1. one S atom on free-standing monolayer 1H-MoS2 with O in place of one S of the upper face: r2SCAN+rVV10 (remark: bonds of the sheet break open; the guest pulls one of the sheet's atoms from its place; the atom probably desorbs more easily than it passes; changing places with one of the sheet's atoms may be far easier) zero-point correction to the barrier to pass through the sheet from where it lands (from above) 0.02 eV
2. one S atom on free-standing monolayer h-BN with a six-atom hole (one ring) whose 6 rim atoms each carry one H: r2SCAN+rVV10 (remark: bonds of the sheet break open; the atom probably desorbs more easily than it passes) zero-point correction to the barrier for crossing the sheet from where the species lands 0.01 eV
3. one C atom on free-standing monolayer 1H-WSe2 with two Se vacancies, one in each face and as close as they can be: r2SCAN+rVV10 (remark: bonds of the sheet break open; only between two bound sites, not for getting free) zero-point correction to the barrier for crossing the sheet from where the species lands -0.02 eV